bismuth manganese titanium oxide Bi₂MnTiO₆ [#146]; r2SCAN+U, an upper bound; ferroelectric switching barrier: 76.2 meV/atom
lithium manganese fluoride Li₃MnF₆ [#1]; r2SCAN+U, an upper bound; ferroelectric switching barrier: 27.6 meV/atom